Computed values

At the PBEsol level, Ca₃Pd₂Ga₂ [Pbcm] shows a V/N of 22.0 Å^3/atom.